| crystal | symmetry | case | lab value | method | result |
|---|---|---|---|---|---|
| Zr3Ge3N8 | R-3m | - | - | PBEsol | effective mass of electrons 0.54 m0 |
| Rh | P63/mmc | +2% biaxial strain in the (0001) plane, other dimensions held | unstrained Rh (Fm-3m): resistivity = 4.33 μΩ cm (273 K) | r²SCAN | intrinsic resistivity at 300 K 10.4 μΩ cm |
| ZrWSe3Te | P3m1 | at 4 GPa | - | LDA+SOC | computed bandgap energy 0.00 eV |
| TiMoSi3C5 | P3m1 | - | - | PBEsol | DOS near EF (about ±0.2 eV) 0.330 states/eV per atom |
| LaGe2 | R-3m | - | - | SCAN | E_form -0.63 eV/atom |
| Zr2Ti2GeSi | P4mm | - | - | PBEsol | mean atomic volume 17.7 Å³/atom |
| Cs2AgRhCl6 | Fm-3m | - | - | PBEsol | effective mass of electrons 0.41 m0 |
| La2PdIrGa4 | Amm2 | - | - | PBEsol | E_form -0.74 eV/atom |